Hg4SiS6 in Cc
functional: SevenNet-l3i5 (machine-learned potential)
ΔHf: -0.28 eV/atom

InSb3Se3Te3 in R3m
functional: PET-OMat-S+D3(BJ) (machine-learned potential)
ΔHf: -0.23 eV/atom

Fe2Co2Pd in I4mm
functional: rSCAN
remark: doubtful: it includes the strain energy of another functional's geometry
ΔHf: -0.08 eV/atom

TeSiO4 in Cmmm
functional: r²SCAN+rVV10
remark: doubtful: it includes the strain energy of another functional's geometry
ΔHf: -1.68 eV/atom

WPt6Al6 in Cm
functional: r2SCAN
remark: doubtful: it includes the strain energy of another functional's geometry
ΔHf: -0.68 eV/atom

LuCrB3C in Pbam
functional: PBE
ΔHf: -0.50 eV/atom

Cu2AlSb in Pmn21
functional: LDA
remark: doubtful: it includes the strain energy of another functional's geometry
ΔHf: 0.00 eV/atom

BaFe2ZrO6 in R3
functional: LDA
remark: doubtful: it includes the strain energy of another functional's geometry
ΔHf: -2.54 eV/atom

AuAg in Pm-3m
functional: SCAN
remark: doubtful: it includes the strain energy of another functional's geometry
ΔHf: -0.03 eV/atom
experiment: Ag0.5Au0.5 (alloy, Fm-3m): formation enthalpy -0.95 kcal/mol (solid solution)

AgCuPdGe in F-43m
functional: PET-MAD-S 1.6 (machine-learned potential)
ΔHf: -0.01 eV/atom

CoCuSi2 in Pmc2_1
functional: PBE
remark: doubtful: it includes the strain energy of another functional's geometry
ΔHf: -0.23 eV/atom

CuCo7 in P4/mmm
functional: PBEsol
ΔHf: 0.07 eV/atom

InAlBN3 in P3m1
functional: rev-vdW-DF2
ΔHf: -0.12 eV/atom

In2Al4PAs5 in Cm
functional: MACE-MPA-0 (machine-learned potential)
ΔHf: -0.40 eV/atom

GeSnO2 in P4mm
functional: r2SCAN
remark: doubtful: it includes the strain energy of another functional's geometry
ΔHf: -1.20 eV/atom

Cs2LiBiI6 in P4/mmm
functional: PBE
ΔHf: -1.30 eV/atom